Calculated properties

We ran HSEsol on Ba16CuAl6TaSb8S40 [Cm] and found that its V/N is 26 A^3/atom.